Simulation summary

formula	case	theory	remark	result
the reaction Rh(EtCp)(cod)* + O* → Rh(cyclo[CCH2CH2CHCHCH2CH2CH])(EtCp)* + OH* on Rh(100)	cod: 1,5-cyclooctadiene	harmonic transition-state theory on r²SCAN+rVV10//rev-vdW-DF2	the same calculation in rev-vdW-DF2 missed its lab check on barriers; an adsorbate's ring lies on the surface, and has nearly left its metal	log10(k_rev/s⁻¹) at 300 °C, per site at unit coverages -19.7
reaction SiHCl3* → SiHCl2* + Cl* on Si-terminated MnP-type RhSi(011) (axes b < a < c) precovered with 12.6 Si per nm²	in-plane cell area 1.58 nm²	harmonic transition-state theory on rev-vdW-DF2	this method missed its lab check on clean surfaces' barriers; the surface itself rearranges; the search may have missed a lower arrangement of the layer; the saddle is mainly another motion than the bond's breaking	log10(k_rev/s⁻¹) at 300 °C, per site at unit coverages 1.6
the reaction Al(CH3)2Cl* + Ti(CH3)Cl3* → Al(CH3)2Cl2* + Ti(CH3)Cl2* on Al-terminated Al3Ti(110)	-	harmonic transition-state theory on optB88-vdW//rev-vdW-DF2	the same calculation in rev-vdW-DF2 missed its lab check on barriers; further bonds break past the saddle	log10(k_rev/s⁻¹) at 300 °C, per site at unit coverages 6.8
the reaction SiH2I2* → SiH2I* + I* on Si-terminated NbSi2(10-12) precovered with 16.9 Nb per nm²	1.53 nm² cell	harmonic transition-state theory on rev-vdW-DF2	this method missed its lab check on clean surfaces' barriers; the surface itself rearranges; the layer rearranges into a lower form than its reference; an adsorbed state may be short-lived; the layer has a lower arrangement that the search missed; the layer is metastable; no saddle, as the path falls straight to the products; may be too fast, as any rise to the separated fragments isn't counted; a reactant or product has no intact minimum; further bonds break past the saddle	log10(k_rev/s⁻¹) at 300 °C, per site at unit coverages -17.7
RuH2(PF3)2(a) → RuH(PF3)2(a) + H(a) on RuAl(110)-Al/Ru	-	harmonic transition-state theory on r²SCAN+rVV10//rev-vdW-DF2	the same calculation in rev-vdW-DF2 missed its lab check on barriers; the slab's lower magnetic state isn't used	log10(k_rev/s⁻¹) at 300 °C, per site at unit coverages 9.2
the reaction Ni(cyclo[C(CHCH3)CHCHCHCH])* → Ni* + cyclo[C(CHCH3)CHCHCHCH]* on Al-terminated Ni2Al3(10-11)	-	harmonic transition-state theory on rev-vdW-DF2	this method missed its lab check on barriers; the surface itself rearranges; a lower minimum than the products' lies just after the saddle	log10(k_rev/s⁻¹) at 300 °C, per site at unit coverages 6.3
elementary step SiH2Cl2* → SiHCl2* + H* on the Pt-precovered (17.7 per nm²) Si-terminated PtSi(011) surface, axes b < a < c	in-plane cell area 1.58 nm²	harmonic transition-state theory on rev-vdW-DF2	this method missed its lab check on clean surfaces' barriers; an adsorbed state may be short-lived	log10(k_rev/s⁻¹) at 300 °C, per site at unit coverages 1.3
reaction SiH4* → SiH3* + H* on Si-terminated tetragonal MoSi2(112) precovered with 3.6 (Cp) per nm²	in-plane cell area 1.65 nm²	harmonic transition-state theory on r²SCAN+rVV10//rev-vdW-DF2	the same calculation in rev-vdW-DF2 missed its lab check on clean surfaces' barriers; the layer rearranges into a higher form than its reference, and a lower one may exist; the barrier may be too high, as the path starts above the reactants' lowest state; the search may have missed a lower arrangement of the layer	log10(k_rev/s⁻¹) at 300 °C, per site at unit coverages 0.0
reaction Al(CH3)3* → Al(CH3)2* + CH3* on Al-terminated γ-TiAl(110) precovered with 4.4 N(CH3)2 per nm²	in-plane cell area 1.37 nm²	harmonic transition-state theory on RPBE//rev-vdW-DF2	the layer rearranges into a higher form than its reference, and a lower one may exist; the saddle has no imaginary mode on a rigid slab	log10(k_rev/s⁻¹) at 300 °C, per site at unit coverages 0.8
reaction Ti(Cp)* → Ti* + (Cp)* on Si/Ti-terminated Ti5Si3(0001)	-	harmonic transition-state theory on rev-vdW-DF2	this method missed its lab check on barriers; the program warned about an electronic state	log10(k_rev/s⁻¹) at 300 °C, per site at unit coverages 6.4
elementary step SiH2Cl2* → SiHCl2* + H* on the Si termination of NiSi2(111) at 15.6 nm⁻² Ni precoverage	in-plane cell area 1.15 nm²	harmonic transition-state theory on rev-vdW-DF2	this method missed its lab check on clean surfaces' barriers	log10(k_rev/s⁻¹) at 300 °C, per site at unit coverages 13.1; log10 of the fraction of gas-phase collisions with the surface that lead to reaction at 300 °C 0.0
CH3CCHNCH3* → CH3NCHCCH2* + H* on θ-CuAl2(101) (Al/Cu-terminated)	-	harmonic transition-state theory on optB88-vdW//rev-vdW-DF2	the same calculation in rev-vdW-DF2 missed its lab check on barriers	log10(k_rev/s⁻¹) at 300 °C, per site at unit coverages 3.2
cyclo[C(CH2CH3)(SiH3)CHCHCHCH]* → (EtCp)* + SiH3* on the Ni/Si-terminated NiSi(010) surface (axes b < a < c)	-	harmonic transition-state theory on optB88-vdW//rev-vdW-DF2	the same calculation in rev-vdW-DF2 missed its lab check on barriers; a pose with a barely broken bond is lower	log10(k_rev/s⁻¹) at 300 °C, per site at unit coverages -0.5
reaction CoCp(CO)2* → Co(cyclo[CCHCHCHCH])(CO)2* + H* on Co(0001)	-	harmonic transition-state theory on RPBE//rev-vdW-DF2	a ligand is bound by another atom than usual; an adsorbate's ring lies on the surface, and has nearly left its metal; a lower path, on which other bonds change too, may exist	log10(k_rev/s⁻¹) at 300 °C, per site at unit coverages 7.4
reaction Ir(MeCp)(cod)* → Ir(cyclo[CCH2CH2CHCHCH2CH2CH])(MeCp)* + H* on Ir(111) precovered with 5.0 O per nm²	1.61 nm² cell, cod: 1,5-cyclooctadiene	harmonic transition-state theory on RPBE//rev-vdW-DF2	an adsorbate's ring lies on the surface, and has nearly left its metal	log10(k_rev/s⁻¹) at 300 °C, per site at unit coverages 5.2
reaction Al(EtCp)(CH3)* → Al(CH3)* + (EtCp)* on Al-terminated NiAl(100)	-	harmonic transition-state theory on r²SCAN+rVV10//rev-vdW-DF2	the same calculation in rev-vdW-DF2 missed its lab check on barriers	log10(k_rev/s⁻¹) at 300 °C, per site at unit coverages -2.6
the reaction TaH2Cp2* → TaH2(Cp)* + (Cp)* on N-terminated ε-TaN(10-11)	-	harmonic transition-state theory on r²SCAN+rVV10//rev-vdW-DF2	the same calculation in rev-vdW-DF2 missed its lab check on barriers	log10(k_rev/s⁻¹) at 300 °C, per site at unit coverages -3.2
reaction Ta((CH3)3CN)* → Ta* + (CH3)3CN* on Al-terminated Al3Ta(110) precovered with 17.2 Al per nm²	in-plane cell area 1.4 nm²	harmonic transition-state theory on optB88-vdW//rev-vdW-DF2	the same calculation in rev-vdW-DF2 missed its lab check on clean surfaces' barriers; the surface itself rearranges; an adsorbed state may be short-lived; the barrier may be far too high, as the path may not begin at the reactant's lowest pose; a lower path, on which other bonds change too, may exist; only an estimate, as no saddle converged	log10(k_rev/s⁻¹) at 300 °C, per site at unit coverages -5.3
Mo3Si(110) surface reaction SiH4* → SiH3* + H* (Si-terminated slab, 17.7 at./nm² of preadsorbed Si)	in-plane cell area 1.35 nm²	harmonic transition-state theory on optB88-vdW//rev-vdW-DF2	the same calculation in rev-vdW-DF2 missed its lab check on clean surfaces' barriers; the surface itself rearranges; the layer rearranges into a lower form than its reference; the saddle has no imaginary mode on a rigid slab; the search may have missed a lower arrangement of the layer	log10(k_rev/s⁻¹) at 300 °C, per site at unit coverages 0.9
the reaction Mo(CH2CHCH2)(Cp)* → Mo(Cp)* + CH2CHCH2* on Mo(110)	-	harmonic transition-state theory on RPBE//rev-vdW-DF2	an adsorbate's ring lies on the surface, and has nearly left its metal	log10(k_rev/s⁻¹) at 300 °C, per site at unit coverages 9.5
conversion of adsorbed HCOOH to adsorbed COOH plus adsorbed hydrogen on Ru(10-15) covered beforehand by 0.6 p-cymene per nm²	1.69 nm² cell, cymene: p-cymene	harmonic transition-state theory on rev-vdW-DF2	this method missed its lab check on clean surfaces' barriers; the search may have missed a lower arrangement of the layer	log10(k_rev/s⁻¹) at 300 °C, per site at unit coverages 3.8
formation of Mo(PF3)* and NH3* from Mo(NH3)(PF3)* on the Mo/N-terminated (001) facet of β-phase Mo2N	-	harmonic transition-state theory on r²SCAN+rVV10//rev-vdW-DF2	the same calculation in rev-vdW-DF2 missed its lab check on barriers; the program warned about an electronic state	log10(k_rev/s⁻¹) at 300 °C, per site at unit coverages 5.7
reaction Ti(CH3)Cp2* → Ti(CH3)(Cp)* + (Cp)* on Si/Ti-terminated C54-TiSi2(131) (axes a < b < c)	-	harmonic transition-state theory on rev-vdW-DF2	this method missed its lab check on barriers	log10(k_rev/s⁻¹) at 300 °C, per site at unit coverages -2.3
SiH4* + F* → SiH3* + HF* step on Si-terminated TaSi2(10-12) bearing a F precoverage of 15.7 atoms per nm²	in-plane cell area 1.53 nm²	harmonic transition-state theory on optB88-vdW//rev-vdW-DF2	the same calculation in rev-vdW-DF2 missed its lab check on clean surfaces' barriers; the surface itself rearranges; the layer rearranges into a lower form than its reference; the layer has a lower arrangement that the search missed; the search may have missed a lower arrangement of the layer; may include a further rebuilding of the surface; a lower path, on which other bonds change too, may exist	log10(k_rev/s⁻¹) at 300 °C, per site at unit coverages -0.6